Simulation summary

GaScO3 (R3c)
functional: PBE
mean electron mass: 0.48 m_e

LiPS3 (C2/m)
functional: mBJ
mean electron mass: 1.60 m_e

Ge3Si11 (Imm2), at 3 GPa
functional: PBEsol
mean electron mass: 0.28 m_e

PbHgSeTe (P6_3mc)
functional: LDA
mean electron mass: 0.78 m_e

ScY2AlO6 (R3)
functional: PBE
remark: doubtful
mean electron mass: 1.76 m_e

SrGa2As2 (P21/c), -3% biaxial strain in the (001) plane
functional: PBEsol+D3(BJ)
mean electron mass: 0.28 m_e

GeSi5 (P3m1), ε_[0001] = +2%, uniaxial
functional: LDA
mean electron mass: 0.27 m_e

KScZr2O6 (Pmm2)
functional: LDA
mean electron mass: 2.73 m_e

ordered MoS0.5Se1.5, 2D sheet, in-plane εxx = εyy = -1.5%
functional: rSCAN
mean electron mass: 0.62 m_e

MgAl2S2Se2 (R-3m)
functional: LDA
mean electron mass: 0.19 m_e

rock-salt SrSe (Fm-3m), +2.4% strain along [001], no Poisson relaxation
functional: revPBE
remark: doubtful
mean electron mass: 0.40 m_e

PbFCl-type SrFCl
functional: rev-vdW-DF2
mean electron mass: 0.55 m_e

Sc3TaO7 (C222_1), biaxial ε∥ = +1.6%, (010) plane
functional: PBEsol
mean electron mass: 1.41 m_e

InGa2BN4 (Pm)
functional: PBE
mean electron mass: 0.18 m_e

ordered Sn0.1Si0.4Ge0.5 (Cm)
functional: GFN1-xTB (tight binding)
remark: doubtful
mean electron mass: 0.34 m_e

Ga2BN3 (R3)
functional: AM05
mean electron mass: 0.32 m_e